polar orthorhombic Hf0.5Zr0.5O2 (space group Pca2₁) ((001) film at +3% biaxial strain, one quasi-random Hf16Zr16O64 cell, single domain, axis 1 the long one and 3 along the polarization as counted from fluorite) was studied in r2SCAN+rVV10, where its clamped-ion term e33^(0) equals 0.57 C/m², its internal-relaxation part of the piezoelectric stress coefficient e33 equals -3.10 C/m² and its clamped-ion elastic constant C33 equals 411 GPa.